{"formula": "Pt-In-Sn compound PtInSn", "sg": "F-43m", "xc": "DFT-r2SCAN", "density of states within about 0.2 eV of the Fermi level [states/eV per atom]": 0.304, "mean Fermi velocity [10⁵ m/s]": 11.04}